First-principles data

With r2SCAN, we obtain for HfZr2Ir2PdAl3 (space group Amm2) a nearest neighbours (Pd–Al) of 2.55 Å, a nearest neighbours (Ir–Al) of 2.69 Å, a nearest neighbours (Hf–Ir) of 2.77 Å and a nearest neighbours (Zr–Ir) of 2.79 Å.
Calculations on Sc₄GaC₂Sb (space group P6̄m2, no. 187) with r2SCAN yield a nearest neighbours (Sc–C) of 2.26 Å, a nearest neighbours (Sc–Ga) of 3.02 Å and a nearest neighbours (Sc–Sb) of 3.11 Å.
With r2SCAN, we obtain for Ba₂Pd₃As (space group Pmm2, no. 25) a nearest neighbours (Pd–As) of 2.46 Å, a nearest neighbours (Pd–Pd) of 2.64 Å and a nearest neighbours (Ba–Pd) of 3.34 Å.
Calculations on Mg₆PdBi₃ (space group P2₁/m, no. 11) with r²SCAN+rVV10 yield a nearest neighbours (Mg–Pd) of 2.62 Å and a nearest neighbours (Mg–Bi) of 2.86 Å.